Simulation summary

When the TaSiC₂ (112̄0) surface in R3m, #160 (8.0 Å slab) is calculated with PBEsol, the work function is 4.18 eV.
Experiment gives Zn (P63/mmc) a work function of 4.31 eV (293 K, photoelectric threshold). When the hcp zinc (101̄0) surface in P6₃/mmc, #194 (9.1 Å slab) is calculated with PBE+D3, the work function is 4.18 eV.
We ran PBE on the CuAl2-type iron digermanide (101) surface (5.6 Å slab) (remark: not the ground state) and found that its work function is 4.25 eV.
We ran PBE on the VNbC₂ (101̄0) surface in R3̄m, #166 (5.3 Å slab) and found that its work function is 4.16 eV.
We ran r2SCAN on the PdSn₄ (001) surface in Ccce, #68 (6.4 Å slab) and found that its work function is 4.24 eV.
When the BeGeAs₂ (112̄0) surface in R3m, #160 (5.8 Å slab) is calculated with PBE, the work function is 5.28 eV.
When a (110) film of gallium arsenide (approx. thickness 10 Å, N instead of the outermost As) is calculated with PBE+D3, the work function is 4.75 eV.
When the B27 titanium monosilicide (100) surface (9.7 Å slab) is calculated with PBE, the work function is 2.93 eV.
We ran RPBE on the (110) surface of ZrCrRu2 in P4/mmm (8.9 Å film) and found that its work function is 3.62 eV.
When the NbVC (112̄0) surface in P3m1, #156 (4.5 Å slab) is calculated with PBEsol, the work function is 3.58 eV.
When the ordered W₀.₅Mo₀.₅ (010) surface in Cmmm, #65 (8.9 Å slab) is calculated with RPBE, the work function is 4.55 eV.
When the CoNiAl₂ (110) surface in P4/mmm, #123 (6.0 Å slab) is calculated with r2SCAN, the work function is 4.87 eV.
We ran optB88-vdW on the Rh₃Si₂ (0001) surface in P3̄m1, #164 (10.1 Å slab) and found that its work function is 4.85 eV.
We ran r2SCAN on the Zr₂N (100) surface in P4₂/mnm, #136 (10.7 Å slab) and found that its work function is 3.38 eV.
When MoN (phase not stated) is measured, the work function is 5.33 eV (capacitor top electrode material). We ran PW91 on the delta1-molybdenum mononitride (112̄0) surface (8.6 Å slab) and found that its work function is 4.36 eV.
Measurements on the (111) surface of Al (Fm-3m) find a work function of 4.24 eV (fcc, single crystal, (111) face). When the face-centered cubic aluminum (111) surface (9.2 Å slab) is calculated with r2SCAN, the work function is 4.09 eV.
When a sheet of CdCl2-type cobalt chloride (2L) is calculated with LDA, the work function is 5.93 eV.
We ran WC on the NbMo (100) surface in Cmmm, #65 (9.7 Å slab) and found that its work function is 3.80 eV.
We ran PBE on the HfWN₂ (112̄0) surface in P6̄m2, #187 (8.8 Å slab) and found that its work function is 4.21 eV.
When the SnAl₂ (112̄0) surface in P6₂22, #180 (11.2 Å slab) is calculated with r²SCAN+SOC, the work function is 4.24 eV.
When a sheet of ordered NbS₀.₅Te₁.₅ is calculated with PBE (remark: doubtful), the work function is 5.15 eV.
When a (110) film of CrCo (~9 Å slab cut parallel to {100} of the cubic parent structure, with W occupying the outermost Cr sites) is calculated with PBE, the work function is 4.29 eV.
When a (101) film of cupric oxide (approx. thickness 8 Å, Se instead of the outermost O) is calculated with AM05, the work function is 5.08 eV.
When a (111) film of PdAl2 (about 14 Å thick, with Sc for the outermost Al) is calculated with PBE, the work function is 2.91 eV.